First-principles data

CH3CHCHCH2 adsorbed on Ru(10-11) by rev-vdW-DF2 (remark: this method missed its lab check) -> formation energy referenced to gas-phase CH4 and H2 1.81 eV
interstitial H in amorphous In-Ga-Zn oxide (In:Ga:Zn = 3:2:1), mean over sites, Fermi level at the conduction band minimum, against ½H2 by HSE06 hybrid DFT (remark: a learned potential made the glass; not checked against measurements) -> charged-state formation energy (q = +1) -0.82 eV, formation energy E_f of the -1 charge state (-1 state restricted to the hydride) 1.24 eV
N2 molecule at an interstitial site in amorphous InGaZnO with an In:Ga:Zn ratio of 4:1:1, at a site beside a void where it rests at charge 0 as an N2 molecule, with N bonded to In at 2.43 Å, and N bonded to no metal, Fermi level at the conduction band minimum, against N2 gas by HSE06 hybrid DFT (remark: a learned potential made the glass; not checked against measurements; without dispersion; one site in one model) -> charged-state formation energy (q = 0) 1.47 eV
low-density a-InGaZnO4 (5.24 g/cm³) with interstitial O, at a site where it rests at charge 0 as a peroxide ion, with O bonded to Ga at 1.93 Å, Zn at 2.25 Å, In at 2.48 Å, and O bonded to Zn at 2.11 Å, In at 2.15 Å, Zn at 2.38 Å, Fermi level at the conduction band minimum, against ½O2 by r2SCAN meta-GGA (remark: a learned potential made the glass; not checked against measurements, and a related check on crystals missed; one site in one model) -> charged-state formation energy (q = 0) 0.62 eV, charged-state formation energy (q = -2) -1.28 eV
MoF2 on Si-terminated tetragonal MoSi2(112) by rev-vdW-DF2 (remark: this method missed its lab check; the surface itself rearranges; some starts fell apart, so it may be short-lived) -> ΔE_f (vs. Mo(s), HF(g), H2(g)) -0.66 eV
chlorine interstitial defect in a-In-Zn-O, In/Zn = 5/1, at a site where it rests at charge -1 as a chloride ion, with Cl bonded to Zn at 2.41 Å, Zn at 2.42 Å, In at 2.83 Å, Fermi level at the conduction band minimum, against ½Cl2 by DD-PBE0 (remark: a learned potential made the glass; not checked against measurements; one site in one model) -> charged-state formation energy (q = -1) -1.11 eV
atomic C adsorbed on Al/Ni-terminated NiAl(110) precovered with 8.5 CO per nm², 0.94 nm² cell by r2SCAN+rVV10//rev-vdW-DF2 (remark: the same calculation in rev-vdW-DF2 missed its lab check on clean surfaces; the surface itself rearranges) -> formation energy referenced to gas-phase CH4 and H2 3.65 eV, adsorption energy difference from the bare surface (positive if weaker) 1.58 eV
AlH(Me-amd) adsorbed on the Co(0001) surface, Me-amd: N,N'-dimethylacetamidinate by r2SCAN+rVV10//rev-vdW-DF2 (remark: the same calculation in rev-vdW-DF2 missed its lab check) -> formation energy relative to Al(s), CH4(g), NH3(g) and H2(g) 2.06 eV
CH2ICH adsorbate on W(110) by optB88-vdW//rev-vdW-DF2 (remark: the same calculation in rev-vdW-DF2 missed its lab check; some starts fell apart, so it may be short-lived) -> formation energy referenced to gas-phase CH4, HI and H2 0.59 eV
Co(CH2CHCH)(ads) on CoAl(110) with Al/Co termination by rev-vdW-DF2 (remark: this method missed its lab check) -> ΔE_f (vs. Co(s), CH4(g), H2(g)) 3.65 eV
one N atom replacing one O atom in amorphous Ga-Zn oxide (Ga:Zn atomic ratio 1:5), at an O site originally bonded to Zn at 1.82 Å, Zn at 2.05 Å, Zn at 2.12 Å, Zn at 2.18 Å, Fermi level at the conduction band minimum, against ½N2 and ½O2 by HSE06 hybrid DFT (remark: a learned potential made the glass; not checked against measurements, and a related check on crystals missed; a single hole may be bound too weakly; one site in one model) -> charged-state formation energy (q = 0) 4.46 eV
near-interface V_N, Si3N4 on the polar faces of GaN, 6.0 Å into the GaN from interface 2, the N face, (000-1), of GaN against Si3N4, at a site bonded to 4 Ga, Fermi level at the VBM of GaN, against N2 molecules by HSE06 hybrid DFT (remark: one site in one model; not checked against measurements) -> ΔH_f (q = +3) 0.39 eV, ΔH_f (q = +2) 0.79 eV, ΔH_f (q = +1) 1.14 eV, ΔH_f (q = 0) 4.17 eV, ΔH_f (q = -1) 7.28 eV
As vacancy near the interface of Al2O3 on cation-terminated In0.5Ga0.5As(001), 1.9 Å into the In0.5Ga0.5As from interface 2, the lower cation-terminated (001) face of In0.5Ga0.5As against Al2O3, at a site bonded to 2 Ga + 2 In, Fermi level at the VBM of In0.5Ga0.5As, against grey As by r2SCAN meta-GGA (remark: one site in one model; includes a wider rearrangement of the stack; not checked against measurements) -> ΔH_f (q = +1) 1.75 eV, ΔH_f (q = 0) 2.29 eV, ΔH_f (q = -1) 2.72 eV, ΔH_f (q = -2) 4.06 eV
one N atom replacing one O atom in amorphous In-Zn oxide (In:Zn atomic ratio 1:5), at an O site originally bonded to Zn at 2.02 Å, Zn at 2.04 Å, Zn at 2.05 Å, In at 2.30 Å, Fermi level at the conduction band minimum, against ½N2 and ½O2 by HSE06 hybrid DFT (remark: a learned potential made the glass; not checked against measurements, and a related check on crystals missed; a single hole may be bound too weakly; one site in one model) -> charged-state formation energy (q = 0) 4.62 eV
Cl on O's site in amorphous In-Ga-Zn oxide (In:Ga:Zn = 2:3:1), at an O site originally bonded to Ga at 1.94 Å, Ga at 2.06 Å, In at 2.23 Å, In at 2.37 Å, Fermi level at the conduction band minimum, against ½Cl2 and ½O2 by HISS (remark: a learned potential made the glass; not checked against measurements; one site in one model) -> charged-state formation energy (q = +1) 2.68 eV
CH2OH(ads) on TiN(100) with N/Ti termination by r2SCAN+rVV10//rev-vdW-DF2 (remark: the same calculation in rev-vdW-DF2 missed its lab check) -> formation energy referenced to gas-phase CH4, H2O and H2 1.13 eV
hydrogen interstitial near the heterointerface of an amorphous Al2O3 film on amorphous SiO2, 3.6 Å into the amorphous SiO2 from interface 2, bonded to 1 O at charge +1, bonded to 1 Si at charge -1, Fermi level at the VBM of amorphous Al2O3, against H2 molecules by HSE06 hybrid DFT (remark: one site in one model; not checked against measurements) -> ΔH_f (q = +1) -2.66 eV, ΔH_f (q = -1) 5.54 eV
BO/RuSi(110) (CsCl-type, Ru/Si-terminated) by rev-vdW-DF2 (remark: this method missed its lab check) -> formation energy referenced to gas-phase BH3, H2O and H2 -1.72 eV
cyclo[C(CHC)CCCHCHCH] adsorbed on Mo(321) by RPBE//rev-vdW-DF2 (remark: the same calculation in rev-vdW-DF2 missed its lab check) -> formation energy referenced to gas-phase CH4 and H2 9.03 eV
a-In-Ga-Zn-O (In:Ga:Zn = 1:2:1) containing an O_i defect, at a site where it rests at charge 0 as a peroxide ion, with O bonded to Ga at 1.87 Å, Zn at 2.22 Å, and O bonded to Zn at 1.96 Å, In at 2.15 Å, Fermi level at the conduction band minimum, against ½O2 by HSE06 hybrid DFT (remark: a learned potential made the glass; not checked against measurements, and a related check on crystals missed; one site in one model) -> charged-state formation energy (q = 0) 1.23 eV, charged-state formation energy (q = -2) -0.81 eV
a-In-Ga-Zn-O (In:Ga:Zn = 1:3:2) containing an F_i defect, at a site where it rests at charge -1 as a fluoride ion, with F bonded to Ga at 1.93 Å, Zn at 2.34 Å, Fermi level at the conduction band minimum, against ½F2 by DD-PBE0 (remark: a learned potential made the glass; not checked against measurements; one site in one model) -> charged-state formation energy (q = -1) -4.10 eV
Mo/N-terminated β-Mo2N(001) with adsorbed Mo(HBr)(NH2)Br3 by RPBE//rev-vdW-DF2 (remark: the same calculation in rev-vdW-DF2 missed its lab check; some starts fell apart, so it may be short-lived) -> formation energy relative to Mo(s), HBr(g), NH3(g) and H2(g) -4.15 eV
Ir (space group Fm-3m, No. 225), vacancy by RPBE (remark: the same calculation in r2SCAN missed its lab check on diffusion in compounds, but not in pure metals) -> defect formation energy 1.54 eV
CH3C(CH3)(O)NC(CH3)N adsorbate on Cu(111) by RPBE//rev-vdW-DF2 (remark: the same calculation in rev-vdW-DF2 missed its lab check) -> energy of formation from CH4(g), NH3(g), H2O(g) and H2(g) 8.36 eV
interstitial H near the interface of Hf0.5Zr0.5O2/SiO2 on Si(001), 1.6 Å into the amorphous SiO2 from interface 1, the upper (001) face of Si against SiO2, bonded to 1 Si at charge +1, bonded to 1 Si at charge -1, Fermi level at the VBM of Si, against H2 molecules by HISS (remark: one site in one model; probably a metastable form; not converged with the cell's size; not checked against measurements) -> ΔH_f (q = +1) 0.80 eV
a-In-Ga-Zn-O (In:Ga:Zn = 1:1:2) containing an O_i defect, at a site where it rests at charge 0 as a peroxide ion, with O bonded to Ga at 1.93 Å, In at 2.19 Å, and O bonded to In at 2.07 Å, Zn at 2.20 Å, Fermi level at the conduction band minimum, against ½O2 by DD-PBE0 (remark: a learned potential made the glass; not checked against measurements, and a related check on crystals missed; one site in one model) -> charged-state formation energy (q = 0) 1.15 eV, charged-state formation energy (q = -2) -1.57 eV
one N atom replacing one O atom in amorphous In-Zn oxide (In:Zn atomic ratio 1:2), at an O site originally bonded to Zn at 1.88 Å, Zn at 1.92 Å, Zn at 1.94 Å, Zn at 2.12 Å, Fermi level at the conduction band minimum, against ½N2 and ½O2 by HSE06 hybrid DFT (remark: a learned potential made the glass; not checked against measurements, and a related check on crystals missed; a single hole may be bound too weakly; one site in one model) -> charged-state formation energy (q = 0) 4.63 eV
CH3CCH2(ads) on CoSi(100) with Co/Si termination by optB88-vdW//rev-vdW-DF2 (remark: the same calculation in rev-vdW-DF2 missed its lab check) -> formation energy referenced to gas-phase CH4 and H2 1.91 eV
O vacancy in the vicinity of the a-InGaZnO4/a-Al2O3 interface, 5.1 Å into the amorphous InGaZnO4 from interface 2, at a site bonded to 2 In + 2 Zn, Fermi level at the VBM of amorphous InGaZnO4, against O2 molecules by HSE06 hybrid DFT (remark: one site in one model; includes a wider rearrangement of the stack; not converged with the cell's size; a lower structure may be missing; not checked against measurements) -> ΔH_f (q = +2) -2.24 eV
Si-terminated IrSi(011) slab (axes b < a < c) carrying adsorbed NH by rev-vdW-DF2 (remark: this method missed its lab check) -> formation energy referenced to gas-phase NH3 and H2 0.50 eV
atomic Al adsorbed on Al-terminated θ-CuAl2(001) precovered with 15.7 Al per nm², 1.46 nm² cell by r2SCAN+rVV10//rev-vdW-DF2 (remark: the same calculation in rev-vdW-DF2 missed its lab check on clean surfaces; the surface itself rearranges) -> formation energy with solid elemental Al as reference 0.23 eV, adsorption energy difference from the bare surface (positive if weaker) 0.07 eV
single H substituting for one O in amorphous In–Ga oxide of composition In:Ga = 1:1, mean over sites, Fermi level at the conduction band minimum, against ½O2 and ½H2 by HSE06 hybrid DFT (remark: a learned potential made the glass; not checked against measurements) -> charged-state formation energy (q = +1) 3.24 eV